ωB97X-D3(BJ) run on exchange reaction TaCl₅(g) + Al(C₂H₅)₃(g) → Ta(C₂H₅)Cl₄(g) + Al(C₂H₅)₂Cl(g) finished: Ta-C distance (new bond in the first product) = 2.13 Å, Ta-C Mayer bond order (new bond in the first product) = 1.06, Hirshfeld charge on the Ta in the first product = 0.62 e, Al-Cl distance (new bond in the second product) = 2.11 Å, Al-Cl Mayer bond order (new bond in the second product) = 1.14, Hirshfeld charge on the Al in the second product = 0.56 e
PBE0-D3(BJ) run on gaseous TaEt5 finished: Ta-C distance (centre to ligand) = 2.173 Å, intrinsic atomic orbital charge on the central Ta = 1.39 e, Bader charge on the central Ta = 2.27 e
ωB97X-D3(BJ) run on gaseous TaEtCl4⁺, doublet, cation of: tetrachloro(ethyl)tantalum finished: Ta-C distance (center to ligand) = 2.710 Å, Ta-Cl distance (center to ligand) = 2.226 Å, smallest C-Ta-Cl angle = 80 degrees, largest C-Ta-Cl angle = 180 degrees, smallest Cl-Ta-Cl angle = 100 degrees, largest Cl-Ta-Cl angle = 118 degrees
ωB97X-D3(BJ) run on gaseous TaEtCl2, name: dichloro(ethyl)tantalum (remark: a ground state's spin is unsure) finished: Ta-C distance (center to ligand) = 2.137 Å, Ta-Cl distance (center to ligand) = 2.292 Å, smallest C-Ta-Cl angle = 105 degrees, largest C-Ta-Cl angle = 112 degrees, Cl-Ta-Cl angle = 142 degrees